Simulation summary

Crystal  System  Theory  Mixing energy relative to isostructural Mo2SeS3 and Mo2Te3Se sheets [meV per atom]
Mo2Te2SeS  free-standing 2D crystal  PBEsol  3.005